Simulation summary

crystal  case  theory  remark  mixing enthalpy ΔH_mix with respect to Sb2OS2 and Bi2OS2 in the same 2D structure [meV/atom]
BiSb3O2S4  2D slab  PBEsol+D3(BJ)  doubtful: it includes the strain energy of another functional's geometry  19.07